Computed values

We ran DD-PBE0 on HSE06 geometries on substitutional copper on the silicon site (Cu_Si) in 4H-SiC (4H polytype, charge -1, spin 1, on the hexagonal site of Si, about C3v symmetry, nucleus: C with 3 Si at 1.84 to 1.85 Å and 1 Cu at 2.02 Å, 2.02 Å from the atom with the most spin, mean of 3 alike) (remark: not fully relaxed) and found that its A_iso(¹³C) is 27.8 MHz, its dipolar ¹³C hyperfine coupling constant T (A∥ = a_iso + 2T) is 14.0 MHz and its atomic spin population (Voronoi partitioning) is 0.311 electrons. When a C atom (bonded to 3 H and Al; 0.3 Å below the adsorbate-free surface's top heavy atom) of intact adsorbed AlMe2(OiPr) on OH-terminated amorphous HfO2 (6.7 OH nm⁻²) (coverage = 0.84/nm2) is calculated with PBEsol ΔSCF on r2SCAN+rVV10 geometries (remark: its lab check passed, but had no case like this; one small patch, and a learned potential made the glass), the BE(C 1s) relative to E_vac of the surface prior to adsorption (single-line experimental calibration) is 287.33 eV. When Ba-doped, O-deficient tetragonal ZrO2 (P42/nmc) with Ba on 3.12% of cation sites and compensating vacancies on 1.56% of O sites (ε_xx = ε_yy = -1% referred to the polar phase's (001) plane, this phase's own lowest-energy orientation, one SQS realization, Zr31BaO63) is calculated with GGA-PBEsol (remark: the same calculation in r2SCAN+rVV10 missed its lab check; linear only in small fields), the direction-averaged clamped-strain static permittivity is 50.8, the out-of-plane static permittivity at fixed strain, fourfold axis in plane is 65.6, the smallest principal value of ε_r^S (static) is 22.5, the ε_2^S (static, ε_1^S ≤ ε_2^S ≤ ε_3^S, principal values) is 58.7 and the largest principal static dielectric constant at fixed strain is 71.1. We ran r2SCAN+rVV10 on rev-vdW-DF2 geometries on an ordered monolayer of the thiol C6H6S (R-SH → RS* + H*, R = phenyl, H* on a surface anion) on bare Cu2O(111) (remark: not checked against measurements; a non-stoichiometric surface may be more stable; a small difference, which magnifies errors; at one density or more, the molecules pull a cation off the surface, and may etch it; at one density or more, includes a rearrangement of the surface) and found that its incremental reaction energy per added molecule (3.23 → 4.84 nm⁻², negative if exothermic) is -1.5 eV.